ScMg₂Co₉ (R3̄m); r2SCAN; quadrupole coupling size (Mg) 0.839 MHz; highest NQR line (Mg) 0.252 MHz
Sr₂ZnAs₂ (P6̄m2); r2SCAN+rVV10; quadrupole coupling size (Zn) 24.9 MHz; highest NQR line (Zn) 7.46 MHz
LaIn2Al (P4/mmm); r2SCAN; quadrupole coupling size (In) 208 MHz; highest NQR line (In) 34.6 MHz; field gradient Vzz (Al) 2.44 ×10²¹ V/m²; field gradient's asymmetry (Al) 0.00; quadrupole coupling size (Al) 8.66 MHz; highest NQR line (Al) 2.60 MHz
Ba₅Bi₂Sb (Pbam); r2SCAN+rVV10; quadrupole coupling size (Sb) 182 MHz; highest NQR line (Sb) 53.4 MHz
La2Pd3CuP4 (P-4m2); r2SCAN; quadrupole coupling size (Cu) 4.11 MHz; highest NQR line (Cu) 2.06 MHz
Y₂Cu₂O₂SeS (P4mm); r2SCAN; quadrupole coupling size (O) 0.681 MHz; highest NQR line (O) 0.202 MHz; field gradient Vzz (Se) 4.88 ×10²¹ V/m²; field gradient's asymmetry (Se) 0.00; field gradient Vzz (S) -1.94 ×10²¹ V/m²; field gradient's asymmetry (S) 0.00
SrPd₄CuSn₂ (R3̄m); r2SCAN; quadrupole coupling size (Cu) 7.24 MHz; highest NQR line (Cu) 3.62 MHz; field gradient Vzz (Sn) 8.82 ×10²¹ V/m²; field gradient's asymmetry (Sn) 0.00
CuAuGa (I4mm); r2SCAN; quadrupole coupling size (Ga) 20.3 MHz; highest NQR line (Ga) 10.2 MHz
Mg₆ZnSb (Amm2); r2SCAN; quadrupole coupling size (Sb) 96.0 MHz; highest NQR line (Sb) 26.9 MHz
RbK₃Th₂Te₆ (C2/m); r2SCAN+rVV10; quadrupole coupling size (Th) 828 MHz; highest NQR line (Th) 228 MHz
La₂MgAlO₆ (R3̄); r2SCAN; quadrupole coupling size (Mg) 1.92 MHz; highest NQR line (Mg) 0.575 MHz; field gradient Vzz (Al) 0.31 ×10²¹ V/m²; field gradient's asymmetry (Al) 0.00; quadrupole coupling size (Al) 1.11 MHz; highest NQR line (Al) 0.332 MHz
Sc₂ZrRu₅B₂ (P4/mbm); r2SCAN; quadrupole coupling size (Zr) 18.0 MHz; highest NQR line (Zr) 5.39 MHz; field gradient Vzz (B) 0.05 ×10²¹ V/m²; field gradient's asymmetry (B) 0.56; quadrupole coupling size (B) 0.050 MHz; highest NQR line (B) 0.026 MHz
Rb₂OsBr₄F₂ (C2/m); r2SCAN+rVV10; quadrupole coupling size (Br) 281 MHz; highest NQR line (Br) 142 MHz; field gradient Vzz (F) 12.0 ×10²¹ V/m²; field gradient's asymmetry (F) 0.02
NiAuZn2 (I4/mmm); r2SCAN; quadrupole coupling size (Zn) 6.89 MHz; highest NQR line (Zn) 2.07 MHz
ScPd₁₄Cu (P4/mmm); r2SCAN; quadrupole coupling size (Cu) 3.41 MHz; highest NQR line (Cu) 1.70 MHz
Sr2CuAl7 (P-4m2); r2SCAN; quadrupole coupling size (Cu) 10.2 MHz; highest NQR line (Cu) 5.10 MHz